Within DFT (r2SCAN), CaF11Ta2 (Ibam, no. 72) is found to have a number of electrons in occupied 5d states per Ta atom of 2.2, a centre of gravity of the occupied Ta 5d states with respect to the Fermi energy of -8.15 eV, a number of electrons in occupied 2p states per F atom of 5.6 and a centre of gravity of the occupied F 2p states with respect to the Fermi energy of -7.67 eV.

Within DFT (r2SCAN), Eu3F4S2 (I4/mmm, no. 139) is found to have a number of electrons in occupied 2p states per F atom of 5.5 and a centre of gravity of the occupied F 2p states with respect to the Fermi energy of -5.50 eV.

Cl9Cs3Mn2Rb (P-3m1, no. 164) was studied in r2SCAN+U+rVV10, where its number of electrons in occupied 5p states per Cs atom equals 6.0, its centre of gravity of the occupied Cs 5p states with respect to the Fermi energy equals -7.00 eV, its number of electrons in occupied 4p states per Rb atom equals 6.0, its centre of gravity of the occupied Rb 4p states with respect to the Fermi energy equals -9.54 eV, its number of electrons in occupied 3d states per Mn atom equals 5.1 and its centre of gravity of the occupied Mn 3d states with respect to the Fermi energy equals -3.68 eV.

Within r2SCAN+rVV10, BaBr4H2 (Fdd2, no. 43) is found to have a number of electrons in occupied 5p states per Ba atom of 6.0, a DOS-weighted average of E − E_VBM over occupied Ba 5p states of -11.56 eV, a number of electrons in occupied 1s states per H atom of 0.6, a DOS-weighted average of E − E_VBM over occupied H 1s states of -5.01 eV, a number of electrons in occupied 4p states per Br atom of 5.5 and a DOS-weighted average of E − E_VBM over occupied Br 4p states of -1.43 eV.

Hf2(PO4)2(SO4) (Cc) was studied in DFT (r2SCAN), where its number of electrons in occupied 5d states per Hf atom equals 1.7, its DOS-weighted average of E − E_VBM over occupied Hf 5d states equals -4.15 eV, its number of electrons in occupied 3p states per P atom equals 1.0, its DOS-weighted average of E − E_VBM over occupied P 3p states equals -4.98 eV, its number of electrons in occupied 3p states per S atom equals 1.2 and its DOS-weighted average of E − E_VBM over occupied S 3p states equals -7.01 eV.

Within DFT (r2SCAN), Na2Nb4O11 (Cc) is found to have a number of electrons in occupied 4d states per Nb atom of 2.5, a DOS-weighted average of E − E_VBM over occupied Nb 4d states of -3.57 eV, a number of electrons in occupied 2p states per O atom of 4.9 and a DOS-weighted average of E − E_VBM over occupied O 2p states of -2.15 eV.

TlAgB2Cl8 (R-3) was studied in r2SCAN+rVV10, where its number of electrons in occupied 6s states per Tl atom equals 2.0, its DOS-weighted average of E − E_VBM over occupied Tl 6s states equals -2.94 eV, its number of electrons in occupied 6p states per Tl atom equals 0.7, its number of electrons in occupied 4d states per Ag atom equals 9.9, its DOS-weighted average of E − E_VBM over occupied Ag 4d states equals -1.49 eV and its number of electrons in occupied 2p states per B atom equals 2.1.

Cs3O8Ta2Y (P-3m1, no. 164) was studied in DFT (r2SCAN), where its number of electrons in occupied 5p states per Cs atom equals 5.9, its DOS-weighted average of E − E_VBM over occupied Cs 5p states equals -6.43 eV, its number of electrons in occupied 4d states per Y atom equals 1.1, its DOS-weighted average of E − E_VBM over occupied Y 4d states equals -2.29 eV, its number of electrons in occupied 5d states per Ta atom equals 2.6 and its DOS-weighted average of E − E_VBM over occupied Ta 5d states equals -2.43 eV.